K₂SiH₅F in I4mm by DFT-r2SCAN => enthalpy of formation -0.79 eV atom⁻¹